Calculated properties

Compound  Symmetry  Method  Remark  Result
Fe5Ta4Si3  Amm2  PBE  -  density 11.42 g/cm^3; energy above the convex hull of competing phases 19 meV/atom; cohesive energy (E_coh) 6.42 eV/atom; DOS at the Fermi level 0.73 per eV per atom
TlPt2Se3  P-3m1  HSE06  -  magnetization M 0.00 μB per atom
Cd5Mn3K2P6  R3m  r2SCAN+rVV10  the magnetic order is undecided  site magnetic moment (max.) 4.10 μ_B; volume magnetization μ_0M 0.16 T; min(E_non-FM) − E_FM -316.6 meV per magnetic atom
PtMnF8  Imm2  PBE  -  ΔE_f -1.75 eV/atom
scheelite-type sodium technetate(VII)  -  r²SCAN  -  high-frequency dielectric constant ε_∞ (r2SCAN) 3.05
Cu11Cs14O13  C2  r²SCAN  -  calculated band gap E_g 0.76 eV
NdKTe4  P4/nbm  r2SCAN+rVV10  -  density 5.52 g/cm^3; energy above the convex hull of competing phases -4 meV/atom
CsGd2Pt7  R-3m  r²SCAN  -  average volume per atom 24.9 Å^3/atom